We ran DFT-r2SCAN on a substitutional niobium impurity at the titanium site (Nb_Ti) in rhombohedral Mo2VTiO6 [No. 146] (1 in every 4 substituted) (remark: doubtful) and found that its total spin magnetic moment of the cell is 3.002 μ_B and its maximum site-projected spin moment is 1.802 μ_B.
We ran EAM (force field) on tetragonal Co8WMoTa10 [No. 139] and found that its volume per atom is 14.8 Å³/atom.
We ran PET-OMat-S (machine-learned potential) on hexagonal Pd6Ge2S [No. 189] and found that its volume per atom is 15.3 Å³/atom.
We ran DFT-PBEsol on a (111)-oriented cubic Nb surface [No. 227] (6.6 Å slab) and found that its surface energy per unit area is 2.62 J m⁻². In the lab, Nb (Im-3m) shows a mean surface energy of 2.1 J/m² (high temperature, near melting point).
When a (001)-oriented monoclinic Ru2NaKO6 surface [No. 15] (3.4 Å slab) is calculated with DFT-PBEsol (remark: not the ground state; doubtful: the cells may be in different spin or electronic states, so their differences needn't come from the stated change), the ionization energy is 4.08 eV.
When a neutral gallium monovacancy (VGa) (site 3 of 6) in trigonal Ga6NP5 [No. 156] (simulation box of 48 atoms) is calculated with DFT-PBEsol (remark: doubtful), the total spin magnetic moment of the cell is 0.249 μ_B and the maximum site-projected spin moment is 0.057 μ_B.
We ran LAK on Gd2S3-type Sc2O3 [Pnma] and found that its calculated band gap is 3.09 eV. Measurements on Sc2O3 (cubic, Ia-3) find a band gap of 6.0 eV.
When A15 Nb3Al [Pm-3n] is calculated with WC, the average DOS within approximately ±0.4 eV of the Fermi level is 1.308 states/eV per atom.
When a neutral hydrogen interstitial (H_i) in tetragonal Rh5MnSe8 [No. 119] (relative to the pure elements, supercell of 28 atoms) is calculated with DFT-r2SCAN (remark: doubtful: it includes the strain energy of another functional's geometry), the defect formation enthalpy ΔHf is -0.15 eV.
We ran DFT-r2SCAN on a (101)-oriented tetragonal Ni8Pt surface [No. 139] (12.8 Å slab) and found that its WF is 4.58 eV.
We ran DFT-r2SCAN on neutral platinum on the silicon site (PtSi) (4-fold site) in monoclinic Pt4Sr2Si3 [No. 5] (simulation box of 36 atoms) (remark: doubtful: the cells may differ in a second way, such as a distortion that only some of them made, so their differences needn't come from the stated change) and found that its largest atomic shift in the host crystal is 0.331 Å.
We ran MACE-MPA-0 (machine-learned potential) on orthorhombic Zn4HgSTe4 [No. 44] and found that its G_Hill is 19.60 GPa, its Young's modulus (Voigt–Reuss–Hill average) is 51.29 GPa, its isotropic Poisson ratio (VRH) is 0.308, its isotropic aggregate VP is 3.510 km s⁻¹, its shear sound speed (polycrystalline) is 1.849 km s⁻¹ and its Debye temperature (elastic) is 200.1 K.
We ran DFT-HSE06 on a neutral He interstitial in Cr2Ta2C3 [P-1] (35-atom cell) and found that its average DOS within approximately ±0.4 eV of the Fermi level is 0.318 states/eV per atom.
We ran DFT-PBEsol on orthorhombic Zn5STe4 [No. 44] and found that its harmonic mean of the directional hole effective masses is 0.359 m_0, its G_Hill is 25.69 GPa, its Young's modulus (Voigt–Reuss–Hill average) is 66.51 GPa, its isotropic Poisson ratio (VRH) is 0.294 and its isotropic aggregate VP is 3.982 km s⁻¹.
We ran DFT-PBEsol on a substitutional tungsten impurity at the yttrium site (WY) in rhombohedral Y3LaCa3Te8 [No. 166] (1 in every 6 substituted) and found that its average DOS within approximately ±0.4 eV of the Fermi level is 0.379 states/eV per atom.
When A-site-ordered perovskite Cu3Fe4LuO12 is calculated with r2SCAN+rVV10 (remark: doubtful), the average DOS within approximately ±0.4 eV of the Fermi level is 0.219 states/eV per atom, the spin polarisation near the Fermi level is 23.65 % and the maximum site-projected spin moment is 3.455 μ_B.
When a (001)-oriented orthorhombic Sn2Pd8Pt surface [No. 71] (11.8 Å slab) is calculated with DFT (LDA) (remark: doubtful: it includes the strain energy of another functional's geometry), the surface energy per unit area is 1.82 J m⁻².
When Pt substituting for Pd (site 2 of 2) in D022 TaPd3 [I4/mmm] (1 in 27) is calculated with DFT-HSE06, the average DOS within approximately ±0.4 eV of the Fermi level is 0.277 states/eV per atom.
When Zn substituting for Au in NaAuC2 [P4/mmm] (1 in 16) is calculated with DFT-r2SCAN, the a-axis lattice constant is 3.710 Å, the unit-cell parameter c is 5.182 Å, the average distance from the dopant site to its 2 nearest neighbors is 1.879 Å and the change in average atomic volume is -1.325 %.
When neutral yttrium on the gallium site (YGa) (5-fold site) in tetragonal Ga6Y [No. 125] (in the gallium-rich limit, using a cell of 28 atoms) is calculated with vdW-DF3-opt1 (remark: doubtful: it includes the strain energy of another functional's geometry), the defect formation enthalpy ΔHf is 3.47 eV.
We ran PET-MAD-S 1.6 (machine-learned potential) on Ti8Ta6Al [R-3] and found that its bulk modulus K is 128 GPa.
We ran r2SCAN+D3(BJ)-ATM on a substitutional chlorine impurity at the fluorine site (ClF) (site 4 of 6) in triclinic Bi2BaF12 [No. 2] (1 in every 24 substituted) and found that its substitution energy is 1.71 eV.
We ran DFT-HSE06 on trigonal SnPb5S5Se [No. 156] and found that its calculated largest gap near EF is 0.663 eV and its calculated occupied-unoccupied gap is 0.663 eV.
When a (010)-oriented monoclinic Ga2Ni4La2Ca surface [No. 12] (4.1 Å slab) is calculated with DFT-PBEsol, the surface energy per unit area is 1.19 J m⁻².